Calculated properties

According to HSE, CZSiS (Cu2ZnSiS4) (space group I-42m) has a theoretical electronic band gap of 2.59 eV. In the lab, Cu2ZnSiS4 (α, orthorhombic) shows a band gap of 3.04 eV.